Calculated properties

tetragonal Ir2NiFe (P4/mmm, #123)
functional: hybrid DFT (HSE06)
calculated electronic band gap: 0.00 eV

tetragonal UNaCs2OF5 (I4mm, #107)
functional: hybrid DFT (HSE06)
calculated electronic band gap: 3.65 eV